Calculated properties

[PET-OMat-S (machine-learned potential)] HfSnS4 (space group P-4m2): ΔEf = -0.75 eV/atom
[r2SCAN meta-GGA] ordered Mg0.25Hg0.25Zn0.5S (space group P3m1, no. 156), P3m1 configuration, 40% heteroatomic pairs: lattice parameter a = 3.937 Å, unit-cell edge length c = 13.01 Å, ρ = 4.599 g/cm^3, average nearest-neighbor distance ⟨dNN⟩ = 2.378 Å